According to r2SCAN on r2SCAN+rVV10 geometries, a Cl atom (bonded to Si, and to Ti of the surface; one of 2 alike) of intact adsorbed SiH2Cl2 on bare anatase TiO2(101) (coverage 0.86 per nm²) (remark: at best metastable, as a reacted form is lower) has a ground-state partial charge on Cl from Bader analysis of -0.73 e, a final-state partial charge on Cl from Bader analysis, including the charge of the core hole of 0.01 e and a ΔN_Bader of the adsorbate (core-hole state minus ground state, overestimates charge transfer) of 0.10.